compound; symmetry; case; functional; remark; result
Co2PtNi; Cmmm; -; PET-OMat-S (machine-learned potential); -; volume 12 Å³ per atom
NaFeSn2O6; C2/c; spins ferromagnetic; PBEsol; -; largest spin moment on one atom 3.978 μB
CoTiO2Br2; -; atomically thin sheet; PBEsol; doubtful; work function 5.7 eV
Mn2PtPd3Ni6; Pmm2; -; PBE; -; "density of states within about 0.4 eV of the Fermi level 1.116 states/eV per atom; spin polarisation near the Fermi level -33.14 %; largest spin moment on one atom 3.716 μB"